## Pb2Ti3O8 in C2/m
r²SCANh results
computed Eg (direct): 2.99 eV
computed SOC-corrected band gap: 2.75 eV
theoretical density: 6.30 g/cc
formation energy ΔEcp relative to the most competing phases: 24 meV atom⁻¹

## Dy2O2(CN2) in P-3m1
DFT-HSE06 results
remark: 4f levels left out
computed energy gap: 5.18 eV